Simulation summary

## CuCN (R3m)
r2SCAN+D3(BJ) results
average volume per atom: 14.8 Å^3/atom

## MnPt$_2$Co$_3$ (C2/m), -0.75% strain applied along the [010] axis
HISS results
magnetic moment: 1.83 μB per atom

## hexagonal barium nickelate (BaNiO3) (P63mc), under biaxial strain of +2.25% in the (0001) plane, other dimensions fixed
HSE06 results
calculated lowest direct band-gap energy E$_{dir}$: 3.172 eV

## Ga$_5$N$_2$P$_2$As (Imm2), +2% strain applied along the [010] axis
PBEsol results
strain energy E$_s$: 3.170 meV per atom
uniaxial stress σ (positive in tension): 3.042 GPa

## Zr$_2$Fe$_2$RhPdAl$_2$ (P$\bar{4}$m2), at the lattice parameters of Ti$_2$Fe$_2$RhPdAl$_2$
mBEEF results
calculated VBM–CBM gap: 0.00 eV

## Sc$_2$Si$_4$O$_{11}$ (P$\bar{1}$), 3 GPa
r2SCAN+D3(BJ) results
calculated lowest direct band-gap energy E$_{dir}$: 4.764 eV

## Ni3Ag6Sn2Bi (P3m1)
PBEsol results
formation energy from the elements: 0.06 eV/atom

## Nb$_2$Co$_2$SiGe (P$\bar{4}$m2), -2.4% strain applied along the [001] axis
HSE06 results
remark: doubtful
m$_e$*: 0.23 m_e